TlLiSe2 (I-42d, #122) / r2SCAN+rVV10 / energy offset between the first and second valence bands: 0.00 eV
LiNaRb2Te2 (Ibam, #72) / r2SCAN+rVV10 / energy offset between the first and second valence bands: 0.00 eV
C14H14ClN (P-1, #2) / r2SCAN+rVV10 / energy offset between the first and second valence bands: 0.02 eV
Sn2CaCs3F9 (P-3m1, #164) / r²SCAN / energy offset between the first and second valence bands: 2.14 eV
CsRb3O2 (Pn-3m) / r2SCAN+rVV10 / energy offset between the first and second valence bands: 0.00 eV
NiYSb (F-43m, #216) / r²SCAN / energy offset between the first and second valence bands: 0.00 eV
PmScB2O6 (R-3, #148) / r²SCAN / energy offset between the first and second valence bands: 0.29 eV
Al2BaSiS6 (P1, #1) / r²SCAN / energy offset between the first and second valence bands: 0.18 eV
Cr2BaRb2O8 (R-3m, #166) / r²SCAN / energy offset between the first and second valence bands: 0.02 eV
Mo3WTe6Se2 (P3m1, #156) / r2SCAN+rVV10 / energy offset between the first and second valence bands: 0.10 eV
BaSO4 (Pnma) / r²SCAN / energy offset between the first and second valence bands: 0.00 eV
Ag2K3CsSb2 (Pm, #6) / r2SCAN+rVV10 / energy offset between the first and second valence bands: 0.08 eV
VTiLa2N5 (Cmc21, #36) / r²SCAN / energy offset between the first and second valence bands: 0.33 eV
Bi3Sr5N (I4/mcm, #140) / r2SCAN+rVV10 / energy offset between the first and second valence bands: 0.00 eV
La3NSe3 (P21/c, #14) / r2SCAN+rVV10 / energy offset between the first and second valence bands: 0.00 eV
TmEr3K4Te8 (R-3m, #166) / r2SCAN+rVV10 / energy offset between the first and second valence bands: 0.00 eV
Au2ZnI4 (I-42m, #121) / r2SCAN+rVV10 / energy offset between the first and second valence bands: 0.00 eV
BiNa2RbCl6 (R3, #146) / r2SCAN+rVV10 / energy offset between the first and second valence bands: 0.49 eV
RhCoHf2Sb2 (Pm, #6) / r²SCAN / energy offset between the first and second valence bands: 0.01 eV
In2TlKI4 (P2/m, #10) / r2SCAN+rVV10 / energy offset between the first and second valence bands: 0.91 eV
C8H6CrO3 (P21/c, #14) / r2SCAN+rVV10 / energy offset between the first and second valence bands: 0.00 eV
SrBa2As2 (P21/c, #14) / r2SCAN+rVV10 / energy offset between the first and second valence bands: 0.06 eV
CaSrCs2As2 (P-4m2, #115) / r2SCAN+rVV10 / energy offset between the first and second valence bands: 0.00 eV
Os2VNbLi2Ge2 (P-4m2, #115) / r²SCAN / energy offset between the first and second valence bands: 0.09 eV